Computed values

| compound | symmetry | system | method | average lattice thermal conductivity at room temperature (r2SCAN+rVV10) [W m⁻¹ K⁻¹] | lowest principal lattice thermal conductivity at room temperature from the phonon Boltzmann equation with r2SCAN force constants [W m⁻¹ K⁻¹] | κ<sub>L</sub> anisotropy (max/min) at room temperature from the r²SCAN phonon BTE | mean ratio of phonon line width to phonon frequency at room temperature (DFT-BTE, r2SCAN) [%] | wave-like tunneling fraction of the lattice thermal conductivity at room temperature from the Boltzmann transport equation with r2SCAN [%] |
|---|---|---|---|---|---|---|---|---|
| orthorhombic BaAu<sub>2</sub>SiTe<sub>4</sub> | I222 | temperature: 300 | Boltzmann equation in r2SCAN+rVV10 | 0.52 | 0.30 | 2.45 | 5.61 | 16.09 |